DFT results

With DD-PBE0 on HSE06 geometries, we obtain for Al on Si's site next to interstitial H in α-quartz SiO2 in P3221 (charge +1, spin 1/2, about C1 symmetry, nucleus: Al with 4 O at 1.66 to 1.83 Å, part of the defect, 1.76 Å from the atom with the most spin) (remark: HSE06, which gave the structure, may spread the hole too far) a ²⁷Al C_Q of -16.1 MHz and a net spin within the atom's Voronoi cell of -0.014 electrons.

Calculations on the band of the O-H stretch of OH bonded to two La (mixed with the O-H stretch of OH bonded to three La; one mode per cell) on La2O3(0001) (hexagonal, hydroxylated, 10.0 OH/nm²) (1.2 nm² cell) with r2SCAN+rVV10 (remark: such values missed their lab check in r2SCAN+rVV10; one of several forms of this termination) yield a harmonic wavenumber of 3797 cm^-1, a 0→1 transition wavenumber (Morse oscillator estimate) of 3609 cm^-1 and a harmonic band position after H → D exchange of 2763 cm^-1.